Calculated properties

* LiNO2(010) surface [Imm2, orthorhombic], d_slab = 12.9 Å: PBEsol (remark: doubtful: it includes the strain energy of another functional's geometry) surface energy σ 0.29 J m⁻²
* RuCoSi<sub>2</sub>(001) [P2<sub>1</sub>], film 4.6 angstroms in thickness: LDA (remark: doubtful: it includes the strain energy of another functional's geometry) surface energy σ 2.46 J m⁻²
* MgCd3Te4 [R3m], (11-20) surface, 11.5 Å film: r²SCAN (remark: doubtful: it includes the strain energy of another functional's geometry) surface energy σ 0.30 J m⁻²
* Pd2GeSi [Pmn21], (100) surface, 7.0 Å film: SevenNet-0 (machine-learned potential) surface energy σ 0.82 J m⁻²
* ordered Mg<sub>0.25</sub>Zn<sub>0.75</sub>O(11-20) [R-3m], film 6.1 angstroms in thickness: r²SCAN (remark: doubtful: it includes the strain energy of another functional's geometry) surface energy σ 1.81 J m⁻²
* ScInN2 [R-3m], (11-20) surface, 6.5 Å film: r²SCAN surface energy σ 2.20 J m⁻²
* LiFeP(100) [P4/nmm], film 5.5 angstroms in thickness: PET-OMat-S (machine-learned potential) surface energy σ 1.50 J m⁻²
* Nb<sub>2</sub>GeSe(100) [Imm2], film 3.4 angstroms in thickness: PBE surface energy σ 1.28 J m⁻²
* PtNiTe2 [P-3m1], (10-10) surface, 14.5 Å film: PBE surface energy σ 0.40 J m⁻²
* AgCu<sub>2</sub>Sn(100) [Pmn2<sub>1</sub>], film 8.9 angstroms in thickness: revPBE (remark: doubtful: it includes the strain energy of another functional's geometry) surface energy σ 0.65 J m⁻²
* HfZrTiN<sub>3</sub>(010) [Imm2], film 9.0 angstroms in thickness: SevenNet-0 (machine-learned potential) surface energy σ 1.16 J m⁻²
* Ta3CN2 [Amm2], (010) surface, 9.2 Å film: PBE (remark: doubtful: it includes the strain energy of another functional's geometry) surface energy σ 3.30 J m⁻²